{"formula": "Ti2AlN", "sg": "P63/mmc", "case": "at 300 K", "measured": "thermal conductivity = 34 W/(m K) (298 K, sample b, lower residual resistivity ratio), thermal conductivity = 60 W/(m K) (298 K, sample with high residual resistivity ratio)", "xc": "r2SCAN", "remark": "metallic, and in good metals electrons carry most of the heat; the lattice part leaves out scattering by electrons, so may be too high", "κ_e (Wiedemann–Franz, 300 K) [W/m-K]": 41, "lattice thermal conductivity along the a axis [W/m-K]": 46, "lattice thermal conductivity κ_l in the b direction [W/m-K]": 46, "lattice thermal conductivity κ_l in the c direction [W/m-K]": 24}
{"formula": "ScIn₂S₄", "sg": "Imma, #74", "case": "temp. 300 K", "xc": "r2SCAN", "remark": "metallic, and in good metals electrons carry most of the heat; the lattice part leaves out scattering by electrons, so may be too high", "κ_e (Wiedemann–Franz, 300 K) [W/m-K]": 4.5, "a-axis κ_ph within one 100 nm crystallite [W/m-K]": 1.4, "κ_L along b in a single 100 nm grain [W/m-K]": 1.1, "c-axis κ_ph within one 100 nm crystallite [W/m-K]": 1.2}
{"formula": "Hf3AlN", "sg": "Cmcm", "case": "at 300 K", "measured": "Hf3AlN (phase not stated): thermal conductivity = 11.7 W/(m K) (ceramic)", "xc": "r2SCAN", "remark": "metallic, and in good metals electrons carry most of the heat; the lattice part leaves out scattering by electrons, so may be too high", "κ_e (Wiedemann–Franz, 300 K) [W/m-K]": 24, "lattice thermal conductivity along the a axis [W/m-K]": 25, "lattice thermal conductivity κ_l in the b direction [W/m-K]": 13, "lattice thermal conductivity κ_l in the c direction [W/m-K]": 21}
{"formula": "IrAl₃", "sg": "P6₃/mmc, #194", "case": "temp. 300 K", "xc": "r2SCAN", "remark": "metallic, and in good metals electrons carry most of the heat; the lattice part leaves out scattering by electrons, so may be too high", "κ_e (Wiedemann–Franz, 300 K) [W/m-K]": 28, "κ_ph [W/m-K]": 5.2, "lattice thermal conductivity without isotope scattering [W/m-K]": 5.2, "κ_ph with boundary scattering for 100 nm grains [W/m-K]": 4.1, "phononic thermal diffusivity [mm²/s]": 2.2, "isochoric volumetric heat capacity [MJ/(m³ K)]": 2.37, "heat-capacity-weighted anharmonic phonon linewidth as a percentage of frequency": 2.8}